| Compound | Symmetry | Theory | Result |
|---|---|---|---|
| LiTlTeS3 | Cmcm | r2SCAN | average atomic basin volume of lithium from Bader analysis 3.5 Å³; average atomic basin volume of thallium from Bader analysis 30.3 Å³; average atomic basin volume of tellurium from Bader analysis 20.1 Å³; average atomic basin volume of sulfur from Bader analysis 28.5 Å³ |
| La6PtO12 | R-3 | r2SCAN shifted to the HSE06 gap | n_o(589 nm) 2.75; n_c(589 nm) 2.04 |
| Ba8BiSb3At4 | R-3m | r2SCAN+rVV10 | Sb 5s orbital occupancy per atom 1.8; centre of gravity of the occupied Sb 5s states with respect to the top of the valence band -7.30 eV; Sb 5p orbital occupancy per atom 5.0; centre of gravity of the occupied Sb 5p states with respect to the top of the valence band -0.47 eV; At 6p orbital occupancy per atom 5.7; centre of gravity of the occupied At 6p states with respect to the top of the valence band -3.41 eV |
| Ca2Ni3Ge5 | Ibam | r2SCAN | electronic density of states at the Fermi level N(E_F) 0.34 per eV per atom |
| SrSbO2I | Cmcm | r2SCAN with spin–orbit coupling | spin-orbit-induced spin splitting in the valence band 0.00 meV; valence-band linear Rashba/Dresselhaus spin-splitting coefficient 0.00 eV Å; spin-splitting energy ΔE (CB) 0.00 meV; spin-splitting coefficient α_CB 0.00 eV Å |
| Ni7UO2(BO4)2(BO3)2 | Pnnm | r2SCAN+U | shear modulus of elasticity 85.8 GPa; elastic modulus (E) 222 GPa; ν 0.29; ρ_calc 5.89 g/cm³; bulk modulus (K) 178 GPa; universal anisotropy index (5G_V/G_R + K_V/K_R − 6) 0.10 |
| CuUF6 | P-1 | r2SCAN+U | net spin moment 0.1 μB per atom |
| Na4AlSbO6 | C2 | r2SCAN | computed band gap 4.0 eV |